(111) C54 TiSi2 surface by the study of adsorption in BEEF-vdW (on RPBE's structures) => BEEF-vdW ensemble uncertainty in the O adsorption energy 0.23 eV
PbErCuSe3 (Pnma) by HSE06 (remark: 4f levels left out) => calculated band gap 2.0 eV
CaAg2O4 (I41/a) by r2SCAN => formation energy -1.1 eV per atom
EuAu2Hg (Cmcm) by r2SCAN => crystal density 13.41 g/cm³, formation energy with respect to competing phases 24 meV per atom, cohesive energy (E_coh) 2.97 eV per atom, total DOS at the Fermi energy 0.64 per eV per atom
(101) Zr2Ti2C3 surface (C2/m) by r2SCAN (remark: on (101), O next to Ti, H to Ti and Zr) => E_ads(dissociated H2O, adjacent fragments, r2SCAN) -3.35 eV
(10-2) CaCu2V2O8 surface (P21/c) by r²SCAN+U => specific surface energy 0.7 J/m^2
Mg4Hg11CoS16 (I-42m) by r²SCAN+rVV10 => compression modulus 62 GPa
KAlTe2 (I4/mcm) by the study of doping limits (r²SCAN+rVV10, against HSE06's band edges) => depth of the n-type pinning level below the bottom of the conduction band 0.40 eV